[r2SCAN-D4//ωB97X-D3(BJ)] gas-phase electron-impact dissociative ionization GaBr₃ + e⁻ → Br⁺ + GaBr₂ + 2e⁻ (remark: not checked against measurements): reaction threshold energy from thermochemistry at 0 K = 15.28 eV
[scalar-relativistic LDA] isolated neutral S–Zr atom pair, lowest-lying state found, unrestricted orbitals (remark: unlike r2SCAN's): twice the total spin projection (2S_z) at 1.8 Å = 0.00, twice the total spin projection (2S_z) at 2 Å = 0.00
[PBEsol] Sr₂TiO₄ (Ruddlesden-Popper), (001) film at +3% biaxial strain, space group Aea2, the ideal Ruddlesden-Popper cell's axes a ≤ b (remark: not checked against measurements; functionals give different space groups): mean polar off-centring of titanium along the a axis = 0.098 Å, average polar displacement of Ti along b = 0.098 Å, c component of the average Ti polar displacement = 0.000 Å
[PBEsol ΔSCF on r2SCAN+rVV10 geometries] clean monoclinic HfO₂(-111) surface, Hf atom (bonded to 4 Cl, and to 2 O of the surface) of intact adsorbed HfCl4, coverage = 0.76/nm2 (remark: its lab check passed, but had no case like this; partly dissociated, with a bond stretched by over 18%; less sure for a transition metal in a compound): ΔEB(Hf 4f7/2) relative to the substrate line = 0.67 eV
[HSE06 on r2SCAN geometries] amorphous GaZnO_x (Ga/Zn = 1/5), O atom (bonded to 1 Ga and 2 Zn at 1.79 to 1.93 Å), pristine, quenched model 2 (remark: such values missed their lab check; a learned potential made the glass): NQCC C_Q for ¹⁷O = -3.76 MHz
[r2SCAN on r2SCAN+rVV10 geometries] bare Rh(111), surface Rh atom (bonded to H and 9 Rh; level with the adsorbate-free surface's top heavy atom; one of 6 alike) beside reacted SiH3(NiPr2) (split into C6H14NSi (on Rh) and 3 × H (on Rh)), coverage 1.01 per nm² (remark: other products may be lower): Bader atomic charge q(Rh) in the electronic ground state = -0.01 e, q_Bader(Rh) with the core hole (hole charge included) = -0.13 e
[transition-state theory on rev-vdW-DF2//r2SCAN+rVV10] clean Cu(111), reaction C2H5O* + H2 → EtOH + H* at a full inhibitor layer of ethanol (bound by EtOH → C2H5O* + ½ H2; 4.7 per nm²), in-plane cell area 1.48 nm², pressure of the gas 10 Pa (remark: r2SCAN+rVV10 missed its lab check on layers' densities and losses): log10 of the site-normalized net reaction rate in s⁻¹ at 150 °C, with competing channels neglected = -2.9, log10 of the site-normalized net reaction rate in s⁻¹ at 250 °C, with competing channels neglected = -1.8, log10 of the site-normalized net reaction rate in s⁻¹ at 350 °C, with competing channels neglected = -1.1, log10 of the site-normalized net reaction rate in s⁻¹ at 450 °C, with competing channels neglected = -0.5
[r2SCAN] Si (Fd-3m), cleavage fracture on a (111) plane decorated with Sb_Si substitutional defects, 1.95 Sb atoms/nm² (1 per 4 primitive surface cells), charge-neutral supercell, cleaved between atomic layers 2.36 Å apart: unrelaxed separation energy at an opening displacement of 0.25 Å = 0.229 J/m2, unrelaxed separation energy at an opening displacement of 0.45 Å = 0.580 J/m2, unrelaxed separation energy at an opening displacement of 0.54 Å = 0.750 J/m2, unrelaxed separation energy at an opening displacement of 0.65 Å = 0.959 J/m2, unrelaxed separation energy at an opening displacement of 0.9 Å = 1.404 J/m2, unrelaxed separation energy at an opening displacement of 1.4 Å = 2.109 J/m2